{"compound": "bare W(110)", "system": "reaction Si2Cl6 → Si(SiCl3)Cl2* + Cl* at a full inhibitor layer of butanethiol (bound by BuSH → C4H9S* + ½ H2; 6.1 per nm²), 1.48 nm² cell, gas at 10 Pa", "method": "transition-state theory on rev-vdW-DF2//r²SCAN+rVV10", "remark": "not checked against measurements; from a constrained structure, not a true saddle; the inhibitors move aside, over an unknown barrier; with estimated vibrations", "kB T² d ln k/dT for the reaction from the adsorbed state at 400 °C [eV]": 3.15, "log10 of the rate constant from the adsorbed state in s⁻¹ at 400 °C": -11.1, "base-10 logarithm of the reactive sticking coefficient, 400 °C": -26.8}
{"compound": "hydroxylated monoclinic HfO₂(1̄11) surface with 2.3 terminal and 2.3 bridging OH groups per nm²", "system": "reaction O-H* + MoO2Cl2 → O-MoO2Cl* + HCl at a full inhibitor layer of (dimethylamino)trimethylsilane (bound by SiMe3(NMe2) + H* → SiC3H9* + C2H7N; 3.1 per nm²), less one molecule per cell,, 1.31 nm² supercell", "method": "rev-vdW-DF2//r²SCAN+rVV10", "remark": "not checked against measurements; a lower path may exist; the reference layer relaxed to a lower form; the top may be a constrained point on the way into the layer", "ETS relative to the separated reactants [eV]": -0.07, "ETS(inhibited) − ETS(uninhibited), each at its best site [eV]": 1.47}
{"compound": "a-SiO₂ with a surface OH coverage of 4.1 per nm²", "system": "reaction RuCpEt(CO)2 → Ru(C5H5)Et(CO)* + CO (RuCpEt(CO)2 = dicarbonyl(cyclopentadienyl)(ethyl)ruthenium) at a full inhibitor layer of bis(dimethylamino)dimethylsilane (bound by SiMe2(NMe2)2 + H* → SiC4H12N* + C2H7N; 2.1 per nm²), less one molecule per cell,, 1.45 nm² supercell", "method": "optB88-vdW//r²SCAN+rVV10", "remark": "not checked against measurements; a product has no bond to the surface, and might desorb; one patch of a glass that a learned potential made; the reference layer relaxed to a lower form; the slab has a lower form", "energy change of reaction from isolated reactants to adsorbed products [eV]": 1.13, "overall reaction energy, separated reactants to separated products [eV]": 1.65}
{"compound": "bare Ru(0001)", "system": "reaction [C7H8N]* + Ru(tmm)(CO)3 → [C7H8N]Ru(tmm)(CO)2* + CO (Ru(tmm)(CO)3 = tricarbonyl(trimethylenemethane)ruthenium) at a full inhibitor layer of p-toluidine (bound by toluidine → C7H8N* + ½ H2; 1.9 per nm²), 1.57 nm² cell", "method": "r²SCAN+rVV10", "remark": "not checked against measurements", "energy change of reaction from isolated reactants to adsorbed products [eV]": 0.41, "overall reaction energy, separated reactants to separated products [eV]": 0.63}
{"compound": "bare (100) face of TiN", "system": "reaction MoO2(acac)2 → C10H13MoO6* + H* (by C-H scission, with the H going to the surface's N; MoO2(acac)2 = bis(acetylacetonato)dioxomolybdenum), 1.78 nm² supercell", "method": "rev-vdW-DF2//r²SCAN+rVV10", "remark": "r2SCAN+rVV10 missed its lab check on barriers; crowded by its periodic images; the adsorbed molecule has a nearly broken bond", "surface reaction barrier starting from the adsorbed state [eV]": 1.10}
{"compound": "pristine Cu(111)", "system": "HfCl4 adsorbed on a full inhibitor layer of FC6H4NH2 (bound by FC6H4NH2 → C6H5NF* + ½ H2; 5.4 per nm²), 1.48 nm² supercell", "method": "transition-state theory on optB88-vdW//r²SCAN+rVV10", "remark": "not checked against measurements; with estimated vibrations", "Arrhenius Ea for molecular desorption at 250 °C [eV]": 0.50, "base-10 logarithm of the rate constant for desorption of the intact molecule in s⁻¹ at 150 °C": 10.9, "base-10 logarithm of the rate constant for desorption of the intact molecule in s⁻¹ at 250 °C": 12.0, "base-10 logarithm of the rate constant for desorption of the intact molecule in s⁻¹ at 350 °C": 12.8}